When substitutional N on the O site in amorphous In-Ga-O (In:Ga = 1:5) (O site, d(O–Ga) = 1.86, 1.89 Å and d(O–In) = 2.08 Å in the pristine structure, EF = E_CBM, chemical potentials from ½N2 and ½O2) is calculated with HISS (remark: a learned potential made the glass; not checked against measurements, and a related check on crystals missed; one site in one model), the formation energy in charge state -1 is 3.31 eV. When CHCHCC on Rh(100) is calculated with optB88-vdW//rev-vdW-DF2 (remark: the same calculation in rev-vdW-DF2 missed its lab check), the ΔE_form (ref. CH4(g) and H2(g)) is 4.02 eV. We ran RPBE//rev-vdW-DF2 on Ni(cyclo[C(CHCH3)CHCHCHCH])(EtCp) adsorbed on Ni/Si-terminated NiSi(111) precovered with 1.3 (EtCp) per nm² (slab area 1.54 × 10⁻¹⁴ cm² per cell) (remark: the same calculation in rev-vdW-DF2 missed its lab check on clean surfaces) and found that its formation energy relative to Ni(s), CH4(g) and H2(g) is 17.20 eV. When CH2CH adsorbed on η2-CuAl(001) terminated by Al and Cu (axes b < c < a) is calculated with optB88-vdW//rev-vdW-DF2 (remark: the same calculation in rev-vdW-DF2 missed its lab check), the ΔE_form (ref. CH4(g) and H2(g)) is 1.84 eV.